Computed values

GaRh3Ge2 (space group P6/mmm) by PBEsol -> lowest optical phonon frequency at Γ (imaginary shown as negative) -118.3 cm-1
RhTi (space group P4/mmm), -1.5% uniaxial strain along [001] by HSE06 -> calculated electronic band gap 0.0 eV [experiment: unstrained RhTi (phase not stated): band gap 0 eV (a metal, no gap)]
Ga4TeSe5 (space group C2) by PBEsol -> VRH shear modulus G 14.36 GPa, modulus of elasticity (Hill average) 40.24 GPa, VRH Poisson's ratio 0.402, longitudinal acoustic velocity (polycrystalline average) 3.821 km/s, aggregate shear-wave velocity V_S 1.550 km/s, Debye temperature from elastic constants 185.7 K
Ge5Si4C (space group Imm2) by PBEsol -> average volume per atom 19 Å3/atom
Ga5Te6 (space group C2/m) by PBEsol -> density of states N(E) averaged over approximately E_F ± 0.4 eV 0.324 states/eV per atom, VRH shear modulus G 26.85 GPa, modulus of elasticity (Hill average) 68.25 GPa, VRH Poisson's ratio 0.271, longitudinal acoustic velocity (polycrystalline average) 3.592 km/s, aggregate shear-wave velocity V_S 2.013 km/s
ZnCd2SSe2 (space group Cmc2_1), +1.2% uniaxial strain along [100] by r2SCAN50 -> calculated smallest valence-to-conduction band gap at the same k-point 4.512 eV
SrNiO2 (space group P4/mmm) by PBEsol+DMFT -> largest local d moment surviving at long times in the paramagnet 1.772 μB, max. d-shell μ_inst 1.841 μB
PdV2 (space group Cmcm) by r2SCAN+rVV10 (remark: doubtful: it includes the strain energy of another functional's geometry) -> relative energy E_rel (reference: Fmmm ordering) 32.31 meV per atom
La2Pd4Pt2Al (space group C2/m), +1.2% uniaxial strain along [001] by r2SCAN -> density of states N(E) averaged over approximately E_F ± 0.2 eV 0.354 states/eV per atom, ΔE vs. the undeformed cell 0.861 meV per atom, longitudinal stress in uniaxial tension (+) or compression (−) 1.229 GPa
Ni3Sr4As (space group Pmm2), on the lattice of Sr4Ni3P by r2SCAN+rVV10 -> density of states N(E) averaged over approximately E_F ± 0.2 eV 0.542 states/eV per atom
HfZnBi (space group I4/mmm), +3% shear strain between [110] and [001] by r2SCAN -> mean NN distance 2.909 angstrom, minimum first-shell distance around Hf 2.898 angstrom, d_max from Hf to its first coordination shell 3.141 angstrom
MoTa7 (space group I4/mmm), +1.5% biaxial strain in the (001) plane by WC -> calculated electronic band gap 0.0 eV
lutetium bromide (space group P6_3/m) by PBEsol -> calculated smallest valence-to-conduction band gap at the same k-point 3.174 eV
cubic PbHfO3 (space group Pm-3m) by HSE06 -> unit-cell edge length a 4.115 angstrom, mass density 10.34 g/cm3, mean NN distance 2.228 angstrom
SnNi10SiSe4 (space group Cmmm), -0.8% uniaxial strain along [001] by r2SCAN+rVV10 -> calculated electronic band gap 0.0 eV
AlGa5Sb3As3 (space group P3m1) by mTASK -> calculated smallest valence-to-conduction band gap at the same k-point 0.230 eV
Al2InB5N8 (space group P3m1) by rVV10 -> density of states N(E) averaged over approximately E_F ± 0.4 eV 0.198 states/eV per atom
AlGa6BN4As4 (space group P1), +3% biaxial strain in the (001) plane, other dimensions held by r2SCAN -> ΔE vs. the undeformed cell 21.76 meV per atom, mean biaxial stress (tension positive) 6.958 GPa
Hf2S2TeSe (space group Imm2) by PBEsol -> density of states N(E) averaged over approximately E_F ± 0.4 eV 0.150 states/eV per atom
Pd3MnTi4 (space group P4/mmm) by PBEsol+DMFT -> largest local d moment surviving at long times in the paramagnet 0.405 μB, max. d-shell μ_inst 1.823 μB, QP mass enhancement 1.295
PbFI, 2D sheet by LDA -> lowest optical phonon frequency at Γ (imaginary shown as negative) 42.27 cm-1
Ta4N5 (space group I4/m), -2% biaxial strain in the (100) plane by PET-OMAD-S (machine-learned potential) -> ΔE vs. the undeformed cell 19.50 meV per atom, mean biaxial stress (tension positive) -14.68 GPa
CuSrSe2 (space group P4/mmm) by MS-B86bl -> average volume per atom 26 Å3/atom
Al3B5N8 (space group P-6m2), at 2 GPa by HSE06 (remark: doubtful: the cells may differ in a second way, such as a distortion that only some of them made, so their differences needn't come from the stated change) -> calculated smallest valence-to-conduction band gap at the same k-point 0.909 eV